{"compound": "Ba₂Au₄Ga₃Sb", "space_group": "C222, no. 21", "system": "La replacing Ba, 1-in-6 replacement", "method": "LDA", "remark": "doubtful: it includes the strain energy of another functional's geometry", "substitution energy [eV]": -0.16}
{"compound": "Zr₆MoAg(100)", "space_group": "C2/m, no. 12", "system": "11.6 Å thin film", "method": "PBEsol", "DOS near EF (about ±0.2 eV) [states/eV per atom]": 1.052}